First-principles data

| Formula | Space group | Theory | Colour parameter L* | Colour parameter a* | b* coordinate in CIELAB colour space | Metric chroma C*ab |
|---|---|---|---|---|---|---|
| Zr3NiIr2ZnGa2 | Amm2 | r2SCAN | 78 | 1 | -1 | 1 |
| Y5As4Te | C2/m | r2SCAN+rVV10 | 65 | -3 | -2 | 3 |
| CaRhAl4 | Pmma | r2SCAN | 80 | 1 | 0.00 | 1 |
| AgAu4 | I4/m | r2SCAN | 87 | 13 | 27 | 30 |
| Hf2V3Ni | R-3m | r2SCAN | 82 | 1 | 9 | 9 |
| NbRuSn | P-62m | r2SCAN | 80 | -1 | -1 | 1 |
| CaMg3In2 | C2/m | r2SCAN | 87 | 0.00 | -1 | 1 |
| Ca3Pd7Ge4 | C2/m | r2SCAN | 79 | -1 | 5 | 5 |
| Sc3Mg3Zn2 | R3m | r2SCAN | 78 | 2 | 0.00 | 2 |
| In2Sn | R-3m | r2SCAN | 94 | -1 | -1 | 1 |
| Ca2RhCu3 | R-3m | r2SCAN | 83 | 0.00 | 3 | 3 |
| Pd4Cu3Sb2 | C2/m | r2SCAN | 77 | 0.00 | 2 | 2 |
| La2AlSn | Amm2 | r2SCAN | 75 | -3 | 0.00 | 3 |
| platinum | Im-3m | r2SCAN | 91 | 1 | 5 | 5 |
| Ag2Ga2Bi | P4/mbm | r2SCAN | 92 | 0.00 | 1 | 1 |
| La8InGa2 | C2/m | r2SCAN | 85 | -1 | 0.00 | 1 |
| Zn2Ga4Al3 | P3m1 | r2SCAN | 98 | 0.00 | 0.00 | 0.00 |
| LaSc5Zn4 | P4/mmm | r2SCAN | 79 | 0.00 | 3 | 3 |
| LaMgSn | P63/mmc | r2SCAN | 75 | 3 | 3 | 4 |
| Zr2Pd3 | I4/mmm | r2SCAN | 67 | 7 | -1 | 7 |
| Er6Ni2Ga | Immm | r2SCAN | 79 | 0.00 | 5 | 5 |
| LaMgRh | Pnma | r2SCAN | 79 | -2 | 0.00 | 2 |
| La2Au3Ga2 | Cmcm | r2SCAN | 79 | -2 | 5 | 5 |
| Cu3Sn4O12 | Im-3 | r2SCAN | 54 | 2 | 5 | 6 |